DFT results

amorphous HfO2 surface with an OH density of 6.7 nm⁻², reaction Si2H6 → SiH2(SiH3)* + H*, 1.19 nm² cell by rev-vdW-DF2//r2SCAN+rVV10 (remark: not checked against measurements; one patch of a glass that a learned potential made; other bonds change too) => reaction energy with the products still adsorbed and the surface annealed, referenced to the separated reactants 0.12 eV
TiN(100) (clean surface), reaction Cu(dmap)2 → Cu(dmap)* + dmap* (Cu(dmap)2 = bis(1-dimethylamino-2-propoxo)copper), 1.78 nm² cell by RPBE//r2SCAN+rVV10 (remark: not checked against measurements; a structure isn't fully relaxed) => reaction energy from the separated reactants to the adsorbed products -1.29 eV
α-cristobalite SiO2(101) surface with a single-silanol density of 4.9 nm⁻², reaction O-H* + RuCp2 → O-Ru(C5H5)* + CpH (RuCp2 = bis(cyclopentadienyl)ruthenium), 1.63 nm² cell by optB88-vdW//r2SCAN+rVV10 (remark: not checked against measurements) => reaction energy from the separated reactants to the adsorbed products 0.10 eV, reaction energy from the separated reactants to the separated products 1.90 eV, desorption energy of the gaseous by-product 1.80 eV
clean Cu(111) surface, reaction Mn(iPr-amd)2 → C16H33MnN4* + H* (by C-H scission; Mn(iPr-amd)2 = bis(N,N'-diisopropylacetamidinato)manganese), 1.48 nm² cell by r2SCAN+rVV10 (remark: not checked against measurements) => reaction energy with the products still adsorbed and the surface annealed, referenced to the separated reactants -1.88 eV
amorphous MoO3 with 4.1 OH per nm² (a model of molybdenum's native oxide), reaction Mo(C6H6)2 → C12H11Mo* + H* (by C-H scission, and then H2O leaves to the gas, taking the surface's OH with it), 1.46 nm² cell by optB88-vdW//r2SCAN+rVV10 (remark: not checked against measurements; a structure isn't fully relaxed; one patch of a glass that a learned potential made; other bonds change too) => ΔE_rxn (separated reactants → separated products, surface annealed) -0.98 eV
buckled-dimer p(2×2) phase of the clean (100) face of germanium, reaction Si3H8 → Si2H5* + SiH3*, 1.28 nm² cell by r2SCAN+rVV10 (remark: not checked against measurements) => reaction energy from the separated reactants to the adsorbed products -2.18 eV
bare Mo(110), reaction MoO2Cl2 → MoO2Cl* + Cl* at a full inhibitor layer of benzoic acid (bound by PhCOOH → C7H5O2* + ½ H2; 2.0 per nm²), less one molecule per cell,, 1.54 nm² cell by rev-vdW-DF2//r2SCAN+rVV10 (remark: not checked against measurements) => reaction energy from the separated reactants to the adsorbed products -5.11 eV
clean W(110) surface, reaction MoOCl4 → MoOCl3* + Cl* at a full inhibitor layer of aniline (bound by aniline → C6H6N* + ½ H2; 2.7 per nm²), less one molecule per cell,, 1.48 nm² cell by optB88-vdW//r2SCAN+rVV10 (remark: not checked against measurements) => reaction energy from the separated reactants to the adsorbed products -5.39 eV